Computed values

We ran r2SCAN+rVV10 on the reaction O-H* + MgCp2 → O-Mg(C5H5)* + CpH (first ligand exchange) on dimerized silicon (100)-(2×1) whose dimers each carry one hydrogen atom and one OH group, the latter always on the same side of the row (1.18 nm² cell) (remark: this method missed its lab check on barriers; a higher saddle may lie on the way) and found that its intrinsic activation energy (adsorbed state to transition state) is 0.24 eV, its TS energy relative to isolated reactants is -0.50 eV, its reverse barrier from the adsorbed products is 0.42 eV and its overall kinetic barrier (largest E_later − E_earlier over all pairs of states, counting desorption) is 0.24 eV.

We ran r2SCAN+rVV10 on the reaction [C4H3N]H* + MoCl5 → [C4H3N]MoCl4* + HCl at a full inhibitor layer of pyrrole (bound by pyrrole → C4H4N* + ½ H2; 4.7 per nm²) on clean (110) surface of tungsten (1.48 nm² cell) (remark: not checked against measurements; from a constrained structure, not a true saddle; the adsorbed precursor is ionized, so this holds only at about one per cell) and found that its barrier height measured from the adsorbed state is 1.34 eV.

When the reaction Si-H* + SiMe3(NMe2) → Si-NMe2* + SiHMe3 (SiMe3(NMe2) = (dimethylamino)trimethylsilane) on 4H-SiC(0001):H (one Si–H bond per topmost Si) (0.98 nm² cell) is calculated with ωB97M-V//r2SCAN+rVV10 (remark: r2SCAN+rVV10 missed its lab check on barriers; on the hexagonally stacked one of this polytype's two terraces), the barrier height measured from the adsorbed state is 3.34 eV and the E_TS relative to the separated reactants is 2.82 eV.

We ran rev-vdW-DF2//r2SCAN+rVV10 on the etch step (*Si)Ge(OH)3 + H2O(g) → *SiH + Ge(OH)4(g) (H2O breaking the last Ge-Si back bond; once the site has reacted with 2 H2O) on Si0.5Ge0.5(100)-(2×1), with one H on each dimer atom (at the Ge that starts bonded to O at 1.78, O at 1.79, O at 1.80 and Si at 2.39 Å, whose 2.39 Å bond breaks, 1.22 nm² cell) (remark: r2SCAN+rVV10 missed its lab check on barriers; a higher saddle may lie on the way; one random arrangement of the alloy; the saddle covers only part of the step) and found that its barrier height ΔE‡ above the adsorbed pre-reaction complex is 1.94 eV and its TS energy relative to isolated reactants is 1.49 eV.

We ran rev-vdW-DF2//r2SCAN+rVV10 on the reaction O-HfI3* + H2S → O-HfI2(SH)* + HI (co-reactant's ligand exchange; following O-H* + HfI4 → O-HfI3* + HI; the grafted Hf is bonded to one O and one OH of the surface) on α-cristobalite SiO₂(101) terminated by 4.9 non-geminal single silanol groups per nm² (1.63 nm² cell) (remark: r2SCAN+rVV10 missed its lab check on barriers) and found that its ΔE‡ (from the adsorbed state) is 0.87 eV, its E_TS relative to separated reactants is 0.35 eV, its reverse barrier from the adsorbed products is 0.17 eV and its overall kinetic barrier for reaction and desorption (largest cumulative climb between any state and a later one) is 1.00 eV.

We ran rev-vdW-DF2//r2SCAN+rVV10 on the reaction H(g) + Cl* → HCl(g) (abstraction by a radical) at a surface Ge atom on Cl-terminated Ge(110) (1.36 nm² cell) (remark: r2SCAN+rVV10 missed its lab check on barriers; includes the strain of a crowded layer) and found that its ΔE‡ (from the adsorbed state) is 0.00 eV, its E_TS relative to separated reactants is -0.17 eV, its reverse barrier from the adsorbed products is 1.89 eV and its overall kinetic barrier for reaction and desorption (largest cumulative climb between any state and a later one) is 0.30 eV.

When the reaction H* + H* → H2(g) (recombinative desorption) at two bonded surface atoms (Ge-H and Sn-H) on H-covered Ge(110) (1.36 nm² cell) is calculated with rev-vdW-DF2//r2SCAN+rVV10 (remark: r2SCAN+rVV10 missed its lab check on barriers; a higher saddle may lie on the way; the surface rearranged as it relaxed), the forward reaction barrier, E_a,fwd is 1.64 eV and the reverse barrier from the adsorbed products is 1.17 eV.

When the reaction O-H* + Hf(NMe2)4 → O-Hf(NMe2)3* + HNMe2 (Hf(NMe2)4 = tetrakis(dimethylamido)hafnium) on hydroxyl-covered (1̄11) face of monoclinic-phase HfO₂ with 2.3 singly coordinated and 2.3 bridging OH species per nm² (1.31 nm² cell) is calculated with HSE06-D3(BJ)//r2SCAN+rVV10 (remark: r2SCAN+rVV10 missed its lab check on barriers), the barrier height measured from the adsorbed state is 0.27 eV and the E_TS relative to the separated reactants is -2.88 eV.

When the ligand transfer O* + SF4 → O-SF3* + F*, which hands F to a top Zn atom (originally bonded to 3 O) on bare wurtzite ZnO(10-10) (1.34 nm² cell) is calculated with RPBE//r2SCAN+rVV10 (remark: not checked against measurements), the barrier height measured from the adsorbed state is 0.04 eV, the transition state energy with respect to the separated reactants is -0.42 eV, the reverse activation barrier, E_a,rev is 0.05 eV and the effective barrier, defined as the largest rise from any state to a later state is 0.04 eV.

We ran optB88-vdW//r2SCAN+rVV10 on the reaction O-H* + Mo(cht)(CO)3 → O-Mo(CO)3(cht·H)* (Mo(cht)(CO)3 = tricarbonyl(cycloheptatriene)molybdenum) on amorphous MoO₃ with an OH density of 4.1 nm⁻², as a model of native Mo oxide (1.46 nm² cell) (remark: r2SCAN+rVV10 missed its lab check on barriers; an electron probably moves on adsorption; its electronic state is in doubt; one patch of a glass that a learned potential made) and found that its barrier height measured from the adsorbed state is 2.03 eV.

We ran rev-vdW-DF2//r2SCAN+rVV10 on the reaction N-H* + N-Hf(NMe2)3* → (N)2Hf(NMe2)2* + HNMe2 (later ligand exchange; following N-H* + Hf(NMe2)4 → N-Hf(NMe2)3* + HNMe2; the grafted Hf is bonded to one NH and one NH2 of the surface) on β-Si₃N₄(0001) terminated with 6.0 NH₂ and 6.0 NH groups per nm² (1.50 nm² cell) (remark: r2SCAN+rVV10 missed its lab check on barriers) and found that its forward reaction barrier, E_a,fwd is 0.66 eV, its reverse barrier from the adsorbed products is 0.63 eV and its overall kinetic barrier for reaction and desorption (largest cumulative climb between any state and a later one) is 0.71 eV.

We ran rev-vdW-DF2//r2SCAN+rVV10 on the reaction HBpin → C6H12BO2* + H* (by C-H scission, on the surface's metal atoms; HBpin = pinacolborane) on clean TiN (100) facet (1.16 nm² cell) (remark: r2SCAN+rVV10 missed its lab check on barriers) and found that its barrier height measured from the adsorbed state is 2.10 eV and its E_TS relative to the separated reactants is 0.66 eV.

We ran rev-vdW-DF2//r2SCAN+rVV10 on the reaction AlHMe2 → AlHMe* + Me* (AlHMe2 = hydridodimethylaluminium) on clean (111) surface of copper (0.88 nm² cell) (remark: r2SCAN+rVV10 missed its lab check on barriers) and found that its barrier height measured from the adsorbed state is 0.53 eV and its E_TS relative to the separated reactants is -0.85 eV.

When the reaction C5H13O2Si* → C3H7* + C2H6O2Si* at a full inhibitor layer of trimethoxy(propyl)silane (bound by Si(nPr)(OMe)3 → SiC5H13O2* + CH2O* + ½ H2; 2.0 per nm²) on clean (110) surface of molybdenum (1.54 nm² cell) is calculated with RPBE//r2SCAN+rVV10 (remark: r2SCAN+rVV10 missed its lab check on layers' densities and losses; a higher saddle may lie on the way), the activation energy (E_act) is 1.05 eV.

When the ligand transfer F* + SiHCl(CH3)2 → Cl* + SiHF(CH3)2, which hands Cl to the added Hf atom (originally bonded to 6 F) on HfF4(100) with one added HfF4 unit (1.52 nm² cell) is calculated with r2SCAN+rVV10 (remark: this method missed its lab check on barriers), the barrier height measured from the adsorbed state is 0.73 eV, the transition state energy with respect to the separated reactants is -0.04 eV, the reverse barrier from the adsorbed products is 0.89 eV and the overall barrier height with desorption, max(E_j − E_i) for state j after state i is 0.80 eV.

We ran ωB97M-V//r2SCAN+rVV10 on the reaction C4H11O3Si* + H* → C4H10 + H2O3Si* at a full inhibitor layer of butyltrihydroxysilane (bound by Si(nBu)(OH)3 + OH* → SiC4H11O3* + H2O; 3.6 per nm²) on amorphous Al2O3 with 7.2 OH per nm² (1.11 nm² cell) (remark: r2SCAN+rVV10 missed its lab check on layers' densities and losses; a higher saddle may lie on the way; one patch of a glass that a learned potential made; the slab has a lower form) and found that its activation energy (E_act) is 2.11 eV.